Computed values

* α-cristobalite SiO2(101) with 4.9 single silanols per nm², reaction O-MoCl4* + H2O → O-MoCl3(OH)* + HCl (co-reactant's ligand exchange; following O-H* + MoCl5 → O-MoCl4* + HCl; the grafted Mo is bonded to one O of the surface), 1.63 nm² cell: HSE06-D3(BJ)//r2SCAN+rVV10 (remark: r2SCAN+rVV10 missed its lab check on barriers; a lower path may exist) ΔE‡ (from the adsorbed state) 1.01 eV, TS energy vs. separated reactants 0.04 eV, backward barrier from the adsorbed products 0.31 eV, overall barrier height, largest energy difference between any state and a later, higher one, counting desorption 1.19 eV
* Si (#227), (111) cleavage with C replacing Si atoms at the fracture plane, C areal density 1.95 nm⁻², i.e. 1 per 4 in-plane primitive cells, uncharged cell, interlayer spacing 2.36 Å at the cut: DFT (r2SCAN) (remark: not checked against measurements; may depend on the slab's thickness; less certain, as the guest may lift the face's reconstruction) relaxed ΔW_sep per C atom (bulk-to-surface E_seg, negative if embrittling) -0.49 eV, relative change in relaxed cleavage energy compared with the pristine crystal -5.1 %, relaxed cleavage energy (sum over both faces) 2.88 J m-2
* gas-phase reaction Sc(dmap)3 + H2O → Sc(OH)(dmap)2 + Hdmap, dmap: 1-dimethylamino-2-propoxo: transition-state theory on ωB97M-V//PBE0-D3(BJ) (remark: not checked against measurements; the saddle lies below the separated products; the reactants first form a complex; the barrier from the reactants' complex may be much higher) log10 of the rate per molecule in s⁻¹ at a co-reactant partial pressure of 100 Pa and 200 °C 3.6, log10 of the rate per molecule in s⁻¹ at a co-reactant partial pressure of 100 Pa and 300 °C 3.3, log10 of the rate per molecule in s⁻¹ at a co-reactant partial pressure of 100 Pa and 400 °C 3.0
* melt-quenched amorphous InGaZnO₄ (quench rate 270 K/ps), O atom (bonded to 1 Ga and 2 Zn; to 1 Ga and 3 Zn without the defect; 2.23 Å from the defect) at interstitial H (charge +1; as a hydroxyl; nearest metals Ga at 2.4 Å, Zn at 2.5 Å, Zn at 2.6 Å, In at 2.9 Å and Zn at 2.9 Å): DFT (r2SCAN) (remark: not checked against measurements; a learned potential made the glass; includes a lasting rearrangement of the glass; without the cell's charged background, about 0.2 eV higher per unit of positive charge; with the core hole its sign may differ) ΔE_B(O 1s, initial state) with respect to the pristine-film O average -0.02 eV, initial-state contribution to the O 1s binding energy shift, referenced to the same atom with no defect present -0.49 eV
* ruthenium replacing one host atom in the outermost plane of the platinum (111) surface: RPBE on rescaled rev-vdW-DF2 geometries (remark: the same calculation in rev-vdW-DF2 missed its lab check on pure metals) substitutional formation energy E_form (Ru supplied by solid ruthenium, Pt removed to solid platinum) 0.69 eV, E_segr from a like site at 4.6 Å depth to this site (negative if exothermic) 0.69 eV
* the gas-phase dissociative electron attachment e⁻ + MoCpF → MoCp + F⁻: CCSD(T)//ωB97X-D3(BJ) (remark: not checked against measurements; some of this molecule's thresholds have a large triples correction) thermodynamic threshold (T = 0 K) 3.24 eV
* pristine α-Al₂O₃(0001), surface Al atom (bonded to 3 O, and to O of the adsorbate; 0.2 Å above the adsorbate-free surface's top heavy atom) beside intact adsorbed acetylacetone (enol), θ = 0.73 nm⁻²: r2SCAN on r2SCAN+rVV10 geometries (remark: at best metastable, as a reacted form is lower) atoms-in-molecules (AIM) charge on Al in the ground state 2.47 e, Bader charge of Al with the core hole (hole charge included) 2.92 e
* the reaction COOH* → CO2* + H* on Ru(0001): r2SCAN+rVV10//rev-vdW-DF2 (remark: the same calculation in rev-vdW-DF2 missed its lab check) activation energy from the adsorbed reactant 0.98 eV
* TaAl₃ (#139), (211) face, outer planes as cut: Ta/Al/Al/Al at depths of 0.0/0.4/0.8/1.3 Å, axes: 3.8 × 3.8 × 8.6 Å: rev-vdW-DF2 (remark: not checked against measurements) E_surf (at mid-range chemical potentials) 2.72 J m-2, E_surf (Al-poor limit) 2.60 J m-2, E_surf (Al-rich limit) 2.84 J m-2
* ferroelectric LiTaO3 (R3c), Ga on Li's site, with the pure elements as reservoirs: hybrid DFT (HSE06) (remark: not checked against measurements) defect formation energy at mid-gap 0.12 eV, defect charge state q (E_F at midgap) 2 e, formation energy in the +2 charge state with the Fermi level at the valence band maximum -5.37 eV, formation energy in the 0 charge state with the Fermi level at the valence band maximum 4.76 eV
* amorphous phase of In-Ga-Zn-O with 1:1:4 cation stoichiometry, O atom (bonded to 1 In, 1 Ga and 1 Zn; 2.89 Å from the defect) at an O vacancy (charge 0; the missing O was bonded to 2 Ga and 1 Zn; nearest metals Ga at 1.4 Å, Ga at 1.6 Å, Zn at 1.7 Å, Ga at 3.1 Å and Ga at 3.5 Å): DFT (r2SCAN) (remark: not checked against measurements; a learned potential made the glass; with the core hole its sign may differ) ΔE_B(O 1s, initial state) with respect to the pristine-film O average -0.35 eV, initial-state contribution to the O 1s binding energy shift, referenced to the same atom with no defect present 0.08 eV
* a single N adatom on Fe(100): r2SCAN+rVV10 (remark: this method missed its lab check on barriers) lowest-barrier direction's hop activation energy 1.305 eV
* the reaction SiBr4* → SiBr3* + Br* on Mo(321): harmonic transition-state theory on RPBE//rev-vdW-DF2 (remark: it probably has a faster way to split; no saddle, as the path falls straight to the products; a reactant or product has no intact minimum) lg(k_rev/s⁻¹) at 300 °C, site-normalised, unit coverages 1.8
* MoCl₅···HOSiH₂OSiH₂OH reactant complex on the gas-phase pathway to Mo(OSiH₂OSiH₂OH)Cl₄ + HCl, doublet; path: proton relay through the neighboring OH; second reactant: a molecular model of a pair of neighbouring silanols; surface modeled: silica: ωB97X-D3(BJ) d(Mo–O) for the bond formed by the reaction 2.21 Å, Mo-O Mayer bond order (bond formed by the reaction) 0.33, d(H–Cl) for the bond formed by the reaction 3.40 Å, H-Cl Mayer bond order (bond formed by the reaction) 0.00, d(H–O) for the bond formed by the reaction 1.79 Å, H-O Mayer bond order (bond formed by the reaction) 0.07
* gas-phase reaction TaFCl4 → TaFCl3 + Cl: r2SCAN-D4//PBE0-D3(BJ) DH_298 (bond dissociation enthalpy) 384.6 kJ mol⁻¹
* a-In-Zn-O (cation ratio In:Zn = 1:5), Zn atom (with a share of the trapped electrons; neighbours O at 1.92, 1.94 and 1.98 Å; nearest metal Zn at 2.69 Å; 2.18 Å from the defect) at an O vacancy (charge 0; the missing O was bonded to 3 In and 2 Zn; nearest metals In at 1.5 Å, Zn at 2.2 Å, Zn at 2.3 Å, In at 2.6 Å and In at 2.6 Å): DFT (r2SCAN) (remark: a learned potential made the glass) s-electron gain inside the atomic sphere vs. the same atom with no defect 0.06
* baddeleyite-type HfO₂, As_{O} center, on O bonded to 4 Hf at 2.20 Å on average, magnetization 0 μB per cell at charge +3 and 1 μB per cell at charge +2, not the lowest-energy form at charge +2: HISS (remark: it has rearranged away from the named sites; one charge is never the lowest (negative U); the host also self-traps holes; such values missed their lab check) classical (Franck-Condon) emission energy for radiative hole capture at charge +2 2.29 eV, vertical excitation energy from the VBM to the defect level, initial charge state +3 6.08 eV
* amorphous phase of In-Ga-Zn-O with 3:1:2 cation stoichiometry, Zn atom (neighbours O at 1.95, 1.96, 1.98 and 2.14 Å; H at 1.73 Å; nearest metal Ga at 2.88 Å; 1.73 Å from the defect) at interstitial H (charge 0; as H on metal; nearest metals Zn at 1.7 Å, In at 2.6 Å, In at 2.7 Å, Zn at 3.0 Å and Ga at 3.0 Å): LAK on r2SCAN geometries (remark: a learned potential made the glass; the structure isn't a minimum in HSE06; this form is never the stable one in HSE06) s-like net spin within the atom's PAW radius -0.010 electrons, p-orbital spin population in the atom's PAW sphere 0.016 electrons, d component of the site-projected spin magnetisation (PAW sphere) 0.081 electrons
* bare W(110), surface W atom (bonded to 10 W, and to Cl and Al of the adsorbate; 0.1 Å above the adsorbate-free surface's top heavy atom) beside reacted AlMe2Cl (split into C2H6Al (on W) and Cl (on W)), coverage 0.88 per nm²: r2SCAN ΔSCF on r2SCAN+rVV10 geometries (remark: its lab check passed, but had no case like this; other products may be lower) E_B(W 4f7/2) (E_F = 0, calibrated to one experimental line) 31.24 eV, E_B(W 4f7/2) − E_B(substrate W 4f7/2) -0.15 eV, W 4f7/2 core-level shift excluding final-state screening, relative to the same line of the substrate 0.01 eV, final-state term of ΔE_B(W 4f7/2) relative to the substrate peak -0.16 eV
* wurtzite AlN (#186), As_{N} center, lowest formation energy configuration for each q: hybrid DFT (HSE06) (remark: not checked against measurements) donor level (+/0) above E_v 1.27 eV, dε(+1/0)/dP, referenced to the VBM 8 meV/GPa, pressure coefficient of the energy separation from the (+1/0) level up to the CBM 36 meV/GPa
* Si0.5Ge0.5(100)-(2×1), with one Cl on each dimer atom, etch step (*Si)SiCl3 + *Ge-Cl → *Si-*Ge + SiCl4(g) (SiCl4 leaving, with a neighbour's Cl; once the site has reacted with 2 Cl2), 1.22 nm² cell: r2SCAN+rVV10 (remark: this method missed its lab check on barriers; includes the strain of a crowded layer; one random arrangement of the alloy) activation barrier 0.52 eV
* Rh deposition on an Rh(111) substrate by thermal ALD with sequential exposures to RhF₆ and then N₂H₄, doses: 10 Pa for 2 s then 100 Pa for 10 s, with 5 s purges: a mean-field microkinetic model on rev-vdW-DF2 (worse than guessing on published processes) (remark: this model missed its lab check; saturation is unsure, as dense layers rebuild the surface; rests on which adsorbates are assumed to crowd each other; the precursor may go on decomposing, so the real window may end far lower; the film may be impure; by-products leave only because the model's crowding weakens their binding; the window has gaps; near this end, the outcome rests on a by-product's vapour pressure, which is very unsure; near this end, the cycles swing, perhaps falsely, and their mean is taken) ALD window lower temperature limit, 50–400 °C scan 75 °C
* Ir substituting for Al at the asymmetric 52.2° grain boundary (3 -4 0)/(2 -11 10) (Σ75) in CsCl-type IrAl, lowest arrangement found, 5.95 antisite atoms per nm²: PBEsol + Landauer transport (remark: the same calculation in r2SCAN missed its lab check on pure metals' clean boundaries; includes any change in the boundary's own structure; may not be converged) segregation-induced change in GB specific resistance -0.66 fΩ m²
* gas-phase reaction SeBr → Se + Br: r2SCAN-D4//PBE0-D3(BJ) DH_298 (bond dissociation enthalpy) 239.5 kJ mol⁻¹